Computed values

Q: What does PBEsol on r2SCAN geometries give for vacancy-mediated migration of Sb in cubic ScAl (space group Pm3̄m, No. 221) (Al-substitutional, in a pair with V_Al, rich limits at Δμi = 0 or zero vacancy formation energy, whichever is reached first, without other compounds) (remark: the same calculation in r2SCAN missed its lab check; the whole cell distorts, so it may depend on the cell's size; an upper bound; diffusion in real samples may be far faster)?
A: The activation energy of diffusion with equilibrium vacancies (Sc-rich) is 2.79 eV and the activation energy of diffusion with equilibrium vacancies (Al-rich) is 3.73 eV.

Task: estimate the PBEsol on r2SCAN geometries result for vacancy-mediated migration of Pt in orthorhombic ZrSi₂ (space group Cmcm, No. 63) (Zr-site substitution with a V_Zr partner, c < a < b setting, rich conditions bounded by elemental references or zero vacancy formation energy, other phases neglected) (remark: the same calculation in r2SCAN missed its lab check; diffusion in real samples may be far faster).
Answer: activation energy of diffusion with equilibrium vacancies (Zr-rich) 7.08 eV and activation energy of diffusion with equilibrium vacancies (Si-rich) 4.80 eV

Q: What does PBEsol on r2SCAN geometries give for vacancy-mediated migration of Os in hexagonal VN (space group P6̄m2, No. 187) (N-substitutional, in a pair with V_N, rich limits at Δμi = 0 or zero vacancy formation energy, whichever is reached first, without other compounds) (remark: the same calculation in r2SCAN missed its lab check; diffusion in real samples may be far faster)?
A: The activation energy of diffusion with equilibrium vacancies (V-rich) is 3.00 eV and the activation energy of diffusion with equilibrium vacancies (N-rich) is 5.75 eV.

Task: estimate the r2SCAN result for vacancy-mediated migration of Rh in hexagonal TaN (space group P6̄2m, No. 189) (Ta-substitutional, in a pair with V_Ta, rich limits at Δμi = 0 or zero vacancy formation energy, whichever is reached first, without other compounds) (remark: this method missed its lab check; may not be converged with the cell's size; diffusion in real samples may be far faster).
Answer: activation energy of diffusion with equilibrium vacancies (Ta-rich) 6.28 eV and activation energy of diffusion with equilibrium vacancies (N-rich) 3.58 eV

Task: estimate the r2SCAN result for vacancy-mediated migration of K in hexagonal Os (space group P6₃/mmc, No. 194) (substituting for Os, as a complex with a vacant Os site) (remark: this method missed its lab check on differences between solutes).
Answer: activation energy of diffusion with equilibrium vacancies 4.90 eV and activation energy of diffusion at a fixed vacancy concentration 1.63 eV

Q: What does optB86b-vdW on r2SCAN geometries give for vacancy-mediated migration of Re in orthorhombic MoN (space group Pnma, No. 62) (on the Mo site, paired with a V_Mo, axes b < c < a, rich limits from the pure elements or spontaneous vacancy formation, competing phases ignored) (remark: the same calculation in r2SCAN missed its lab check; the perfect host can distort, which makes this less sure; diffusion in real samples may be far faster)?
A: The activation energy of diffusion with equilibrium vacancies (Mo-rich) is 3.82 eV and the activation energy of diffusion with equilibrium vacancies (N-rich) is 2.75 eV.

Task: estimate the RPBE on r2SCAN geometries result for vacancy-mediated migration of Cd in cubic CoSi₂ (space group Fm3̄m, No. 225) (Si-substitutional, in a pair with V_Si, rich limits at Δμi = 0 or zero vacancy formation energy, whichever is reached first, without other compounds) (remark: the same calculation in r2SCAN missed its lab check; a structure wasn't relaxed in its final electronic state; diffusion in real samples may be far faster).
Answer: activation energy of diffusion with equilibrium vacancies (Co-rich) 2.15 eV and activation energy of diffusion with equilibrium vacancies (Si-rich) 2.77 eV

Task: estimate the r2SCAN result for vacancy-mediated migration of Os in hexagonal TaSi₂ (space group P6₂22, No. 180) (Ta-substitutional, in a pair with V_Ta, rich limits at Δμi = 0 or zero vacancy formation energy, whichever is reached first, without other compounds) (remark: this method missed its lab check; an upper bound; diffusion in real samples may be far faster).
Answer: activation energy of diffusion with equilibrium vacancies (Ta-rich) 9.01 eV and activation energy of diffusion with equilibrium vacancies (Si-rich) 7.63 eV

Task: estimate the optB86b-vdW on r2SCAN geometries result for vacancy-mediated migration of Au in orthorhombic TiSi (space group Pnma, No. 62) (on the Si site, paired with a V_Si, axes b < c < a, rich limits from the pure elements or spontaneous vacancy formation, competing phases ignored) (remark: the same calculation in r2SCAN missed its lab check; diffusion in real samples may be far faster).
Answer: activation energy of diffusion with equilibrium vacancies (Ti-rich) 4.08 eV and activation energy of diffusion with equilibrium vacancies (Si-rich) 5.62 eV

Q: What does optB86b-vdW on r2SCAN geometries give for vacancy-mediated migration of Rh in cubic TiN (space group Fm3̄m, No. 225) (Ti-substitutional, in a pair with V_Ti, rich limits at Δμi = 0 or zero vacancy formation energy, whichever is reached first, without other compounds) (remark: the same calculation in r2SCAN missed its lab check; diffusion in real samples may be far faster)?
A: The activation energy of diffusion with equilibrium vacancies (Ti-rich) is 5.12 eV and the activation energy of diffusion with equilibrium vacancies (N-rich) is 2.60 eV.

Task: estimate the optB86b-vdW on r2SCAN geometries result for Ca migration by the vacancy mechanism in RuSi (space group Pm-3m) (on Ru's site, paired with a vacancy of Ru, rich limits set by the pure elements or spontaneous vacancies, ignoring other compounds) (remark: the same calculation in r2SCAN missed its lab check; may not be converged with the cell's size; an upper bound; diffusion in real samples may be far faster).
Answer: activation energy of diffusion with equilibrium vacancies (Ru-rich) 4.26 eV and activation energy of diffusion with equilibrium vacancies (Si-rich) 3.66 eV

Task: estimate the RPBE on r2SCAN geometries result for vacancy-mediated migration of Cr in cubic RuTi (space group Pm3̄m, No. 221) (Ru-substitutional, in a pair with V_Ru, rich limits at Δμi = 0 or zero vacancy formation energy, whichever is reached first, without other compounds) (remark: the same calculation in r2SCAN missed its lab check; an upper bound; diffusion in real samples may be far faster).
Answer: activation energy of diffusion with equilibrium vacancies (Ru-rich) 6.48 eV and activation energy of diffusion with equilibrium vacancies (Ti-rich) 5.00 eV

Task: estimate the RPBE on r2SCAN geometries result for vacancy-mediated migration of Sc in tetragonal Ti₂N (space group P4₂/mnm, No. 136) (Ti-substitutional, in a pair with V_Ti, rich limits at Δμi = 0 or zero vacancy formation energy, whichever is reached first, without other compounds) (remark: the same calculation in r2SCAN missed its lab check; diffusion in real samples may be far faster).
Answer: activation energy of diffusion with equilibrium vacancies (Ti-rich) 5.62 eV and activation energy of diffusion with equilibrium vacancies (N-rich) 3.85 eV

Q: What does PBEsol on r2SCAN geometries give for vacancy-mediated migration of Os in cubic W (space group Im3̄m, No. 229) (substituting for W, as a complex with a vacant W site) (remark: the same calculation in r2SCAN missed its lab check on differences between solutes)?
A: The activation energy of diffusion with equilibrium vacancies is 4.55 eV and the activation energy of diffusion at a fixed vacancy concentration is 1.13 eV.

Q: What does PBEsol on r2SCAN geometries give for vacancy-mediated migration of Pt in cubic AuAl₂ (space group Fm3̄m, No. 225) (Pt on an Al site next to an Al vacancy, the lowest-energy complex having Pt shifted to Au's site, μ limits set by elemental references or spontaneous vacancies, other phases excluded) (remark: the same calculation in r2SCAN missed its lab check; diffusion in real samples may be far faster)?
A: The activation energy of diffusion with equilibrium vacancies (Au-rich) is 1.97 eV and the activation energy of diffusion with equilibrium vacancies (Al-rich) is 2.65 eV.

Task: estimate the optB86b-vdW on r2SCAN geometries result for Y migration by the vacancy mechanism in HfN (space group Fm-3m) (on Hf's site, paired with a vacancy of Hf, rich limits set by the pure elements or spontaneous vacancies, ignoring other compounds) (remark: the same calculation in r2SCAN missed its lab check; diffusion in real samples may be far faster).
Answer: activation energy of diffusion with equilibrium vacancies (Hf-rich) 6.34 eV and activation energy of diffusion with equilibrium vacancies (N-rich) 4.68 eV

Task: estimate the PBEsol on r2SCAN geometries result for Zn migration by the vacancy mechanism in Mo3Al (space group Pm-3n) (on Mo's site, paired with a vacancy of Mo, rich limits set by the pure elements or spontaneous vacancies, ignoring other compounds) (remark: the same calculation in r2SCAN missed its lab check; an upper bound; diffusion in real samples may be far faster).
Answer: activation energy of diffusion with equilibrium vacancies (Mo-rich) 5.88 eV and activation energy of diffusion with equilibrium vacancies (Al-rich) 5.56 eV

Q: What does PBEsol on r2SCAN geometries give for vacancy-mediated migration of Ge in hexagonal Pd₂Si (space group P6̄2m, No. 189) (Pd-substitutional, in a pair with V_Pd, rich limits at Δμi = 0 or zero vacancy formation energy, whichever is reached first, without other compounds) (remark: the same calculation in r2SCAN missed its lab check; diffusion in real samples may be far faster)?
A: The activation energy of diffusion with equilibrium vacancies (Pd-rich) is 2.61 eV and the activation energy of diffusion with equilibrium vacancies (Si-rich) is 1.46 eV.

Task: estimate the RPBE on r2SCAN geometries result for vacancy-mediated migration of Au in hexagonal Zr (space group P6₃/mmc, No. 194) (substituting for Zr, as a complex with a vacant Zr site) (remark: the same calculation in r2SCAN missed its lab check on differences between solutes).
Answer: activation energy of diffusion with equilibrium vacancies 2.70 eV and activation energy of diffusion at a fixed vacancy concentration 0.65 eV